DFT results

crystal	space group	system	method	remark	result
m-zirconium dioxide	-	Pb_Zr center, total spin moment of 1 μB in the +1 charge state and 0 μB in the 0 charge state	DD-r²SCAN	such values missed their lab check	vertical transition energy for radiative electron capture, initial charge state +1 3.87 eV
diamond cubic Si	Fd-3m	S on Si's site next to S on Si's site, net spin 1 μB at charge +1 and 0 μB at charge 0	DD-r²SCAN	depends on the cell's size; such values missed their lab check	vertical transition energy for radiative electron capture, initial charge state +1 0.16 eV; vertical defect-to-conduction-band transition energy, initial charge 0 0.18 eV; vertical emission energy for recombination of a valence band hole with the defect in charge state 0 0.96 eV; vertical excitation energy from the VBM to the defect level, initial charge state +1 0.99 eV
anatase titania	I4₁/amd, no. 141	N_O center, total magnetic moment 1 μB for q = +2 and 0 μB for q = +1, metastable configuration at q = +1	r2SCAN	one charge is never the lowest (negative U); it has rearranged away from the named sites; a lower electronic state was found; the host also self-traps holes; such energies were too low in their lab check	vertical emission energy for recombination of a valence band hole with the defect in charge state +1 0.85 eV
quartz (silicon dioxide)	P3₂21, no. 154	Mg_Si–Liᵢ pair, total magnetic moment 1 μB for q = +2 and 2 μB for q = +1, metastable configuration at q = +1	r2SCAN	it has rearranged away from the named sites; the same atoms are lower as another defect; a lower electronic state was found; one charge would lose its carrier to a band; such energies were too low in their lab check	vertical transition energy for radiative electron capture, initial charge state +2 2.68 eV; vertical excitation energy from the VBM to the defect level, initial charge state +2 3.93 eV
4H-silicon carbide	-	As_Si–Hᵢ pair, at the k site of the Si sublattice, magnetization 1 μB (charge state +1) and 0 μB (charge state 0), metastable geometry in charge state 0	r2SCAN	one charge is never the lowest (negative U); such energies were too low in their lab check	vertical transition energy for radiative electron capture, initial charge state +1 1.03 eV; vertical defect-to-conduction-band transition energy, initial charge 0 2.19 eV; vertical emission energy for recombination of a valence band hole with the defect in charge state 0 0.42 eV; vertical excitation energy from the VBM to the defect level, initial charge state +1 1.58 eV
HZO	Pc, no. 7	Cr_Hf center, total spin moment of 1 μB in the +1 charge state and 2 μB in the 0 charge state	DD-r²SCAN	the host also self-traps holes; such values missed their lab check	vertical emission energy for recombination of a valence band hole with the defect in charge state 0 0.08 eV; vertical excitation energy from the VBM to the defect level, initial charge state +1 2.54 eV
zinc-blende GaP	F-43m	Os on Ga's site, net spin 0 μB at charge +1 and 1 μB at charge 0	HSE06	such energies were too low in their lab check	vertical transition energy for radiative electron capture, initial charge state +1 1.09 eV; vertical defect-to-conduction-band transition energy, initial charge 0 1.48 eV; vertical emission energy for recombination of a valence band hole with the defect in charge state 0 0.78 eV; vertical excitation energy from the VBM to the defect level, initial charge state +1 1.17 eV
carbon	Fd-3m, no. 227	Tc_C center, total spin moment of 1 μB in the 0 charge state and 0 μB in the -1 charge state	HSE06	such energies were too low in their lab check	vertical transition energy for radiative electron capture, initial charge state 0 2.29 eV; vertical defect-to-conduction-band transition energy, initial charge -1 2.35 eV; vertical emission energy for recombination of a valence band hole with the defect in charge state -1 2.94 eV; vertical excitation energy from the VBM to the defect level, initial charge state 0 3.01 eV
wurtzite AlN	P63mc	Ga on Al's site next to a vacancy of Al, net spin 2 μB at charge -1 and 1 μB at charge -2	r2SCAN	such energies were too low in their lab check	vertical transition energy for radiative electron capture, initial charge state -1 2.49 eV; vertical defect-to-conduction-band transition energy, initial charge -2 3.49 eV; vertical emission energy for recombination of a valence band hole with the defect in charge state -2 1.42 eV; vertical excitation energy from the VBM to the defect level, initial charge state -1 2.42 eV
β-silicon nitride	-	Ti_Si–Hᵢ pair, total magnetic moment 0 μB for q = +1 and 1 μB for q = 0, metastable configuration at q = 0	r2SCAN	such energies were too low in their lab check	vertical transition energy for radiative electron capture, initial charge state +1 1.83 eV; vertical defect-to-conduction-band transition energy, initial charge 0 3.31 eV; vertical emission energy for recombination of a valence band hole with the defect in charge state 0 1.68 eV; vertical excitation energy from the VBM to the defect level, initial charge state +1 3.16 eV
cubic yttria	-	V_Y center, Y site with O coordination number 6 and average bond distance 2.28 Å, supercell moment 1 μB for charge 0, 0 μB for charge -1	DD-r²SCAN	one charge is never the lowest (negative U); such values missed their lab check	vertical transition energy for radiative electron capture, initial charge state 0 2.43 eV; vertical defect-to-conduction-band transition energy, initial charge -1 5.73 eV
monoclinic gallium(III) oxide	-	Re_Ga center, Ga site with O coordination number 6 and average bond distance 2.00 Å, supercell moment 2 μB for charge +2, 3 μB for charge +1	DD-r²SCAN	such values missed their lab check	vertical transition energy for radiative electron capture, initial charge state +2 2.22 eV; vertical defect-to-conduction-band transition energy, initial charge +1 4.34 eV
hexagonal lanthana	-	C_O center, total magnetic moment 1 μB for q = +5 and 0 μB for q = +4, metastable configuration at q = +4	HISS	one charge is never the lowest (negative U); an unsure charge correction; such values missed their lab check	vertical transition energy for radiative electron capture, initial charge state +5 1.29 eV; vertical defect-to-conduction-band transition energy, initial charge +4 4.64 eV
zinc-blende gallium antimonide	F-43m, no. 216	Cr_Ga center, total spin moment of 3 μB in the 0 charge state and 4 μB in the -1 charge state	HSE06	may be a broken-symmetry spin state; such energies were too low in their lab check	vertical transition energy for radiative electron capture, initial charge state 0 0.44 eV; vertical defect-to-conduction-band transition energy, initial charge -1 0.62 eV; vertical emission energy for recombination of a valence band hole with the defect in charge state -1 0.15 eV; vertical excitation energy from the VBM to the defect level, initial charge state 0 0.32 eV
alpha-aluminum oxide	-	Ge_Al–V_O pair, total magnetic moment 0 μB for q = +3 and 1 μB for q = +2, metastable configuration at q = +2	HISS	one charge is never the lowest (negative U); the pair isn't bound at some charges; such values missed their lab check	vertical transition energy for radiative electron capture, initial charge state +3 4.19 eV; vertical defect-to-conduction-band transition energy, initial charge +2 7.63 eV; vertical emission energy for recombination of a valence band hole with the defect in charge state +2 1.81 eV; vertical excitation energy from the VBM to the defect level, initial charge state +3 5.25 eV
wurtzite zinc(II) oxide	P6₃mc, no. 186	As_Zn center, total spin moment of 1 μB in the +2 charge state and 0 μB in the +1 charge state	DD-r²SCAN	one charge is never the lowest (negative U); such values missed their lab check	vertical transition energy for radiative electron capture, initial charge state +2 0.28 eV; vertical defect-to-conduction-band transition energy, initial charge +1 3.18 eV; vertical emission energy for recombination of a valence band hole with the defect in charge state +1 0.17 eV; vertical excitation energy from the VBM to the defect level, initial charge state +2 3.07 eV
hexagonal gallium(III) nitride	-	Cd_Ga–V_Ga pair, total spin moment of 1 μB in the +1 charge state and 0 μB in the 0 charge state	HISS	the same atoms are lower as another defect; such values missed their lab check	vertical transition energy for radiative electron capture, initial charge state +1 1.79 eV; vertical defect-to-conduction-band transition energy, initial charge 0 3.27 eV; vertical emission energy for recombination of a valence band hole with the defect in charge state 0 0.79 eV; vertical excitation energy from the VBM to the defect level, initial charge state +1 2.27 eV
IGZO	P2/m, no. 10	Hf_In–V_Ga pair, ordered cation arrangement, at the In site with 6 O nearest neighbours, mean distance 2.19 Å, net magnetization 2 μB in charge state 0 and 1 μB in charge state -1	HISS	one charge is never the lowest (negative U); such values missed their lab check	vertical transition energy for radiative electron capture, initial charge state 0 0.96 eV; vertical defect-to-conduction-band transition energy, initial charge -1 3.58 eV; vertical emission energy for recombination of a valence band hole with the defect in charge state -1 0.46 eV; vertical excitation energy from the VBM to the defect level, initial charge state 0 3.08 eV
hafnium orthosilicate	I4₁/amd, no. 141	La_Hf center, total spin moment of 1 μB in the 0 charge state and 0 μB in the -1 charge state	HISS	such values missed their lab check	vertical transition energy for radiative electron capture, initial charge state 0 5.41 eV; vertical excitation energy from the VBM to the defect level, initial charge state 0 2.80 eV
zinc-blende GaAs	F-43m	N on As's site next to a vacancy of As, net spin 0 μB at charge +3 and 1 μB at charge +2	HISS	one charge is never the lowest (negative U); such values missed their lab check	vertical transition energy for radiative electron capture, initial charge state +3 0.93 eV; vertical defect-to-conduction-band transition energy, initial charge +2 1.70 eV; vertical excitation energy from the VBM to the defect level, initial charge state +3 0.79 eV